First-principles data

With strained cells' stresses (r2SCAN), we obtain for Mg1 O3 Pb2 (space group #62) a longitudinal elastic constant supplied to AMSET of 53 GPa.

With strained cells' stresses (r2SCAN), we obtain for Al1 Cu1 Hg2 S4 (space group #82) (temperature: 600, bands: hse06, carriers: holes, doping: 19) a longitudinal elastic constant supplied to AMSET of 103 GPa.

Calculations on Ca4 Cu2 O7 (space group #14) with strained cells' stresses (r2SCAN+U) yield a longitudinal elastic constant supplied to AMSET of 194 GPa.

With strained cells' stresses (r2SCAN+rVV10), we obtain for Bi2 Sr2 Te5 (space group #164) (temperature: 600, bands: hse06, carriers: electrons, doping: 19) a longitudinal elastic constant supplied to AMSET of 59 GPa.

With strained cells' stresses (r2SCAN), we obtain for Ag2 Mg1 Se4 Si1 (space group #7) (temperature: 600, bands: hse06, carriers: electrons, doping: 19) a longitudinal elastic constant supplied to AMSET of 71 GPa.

With strained cells' stresses (r2SCAN), we obtain for Mg5 S4 Se1 (space group #166) (temperature: 900, bands: hse06, carriers: electrons, doping: 19) a longitudinal elastic constant supplied to AMSET of 150 GPa.

With strained cells' stresses (r2SCAN+rVV10), we obtain for Au1 Ga1 S1 Te1 (space group #9) (temperature: 600, carriers: electrons, doping: 19) a longitudinal elastic constant supplied to AMSET of 55 GPa.

With strained cells' stresses (r2SCAN), we obtain for Cd2 Mg1 O4 Zn1 (space group #74) a longitudinal elastic constant supplied to AMSET of 247 GPa.

Calculations on Cd1 Ga1 S1 Sb1 (space group #31) (temperature: 600, bands: hse06, carriers: holes, doping: 19) with strained cells' stresses (r2SCAN+rVV10) yield a longitudinal elastic constant supplied to AMSET of 90 GPa.

With strained cells' stresses (r2SCAN), we obtain for Be1 Cu2 S4 Si1 (space group #121) a longitudinal elastic constant supplied to AMSET of 155 GPa.

With strained cells' stresses (r2SCAN), we obtain for Ba1 N2 Si1 (space group #64) a longitudinal elastic constant supplied to AMSET of 157 GPa.

With strained cells' stresses (r2SCAN), we obtain for monoclinic ZrO$_{2}$ (space group #14) a longitudinal elastic constant supplied to AMSET of 312 GPa.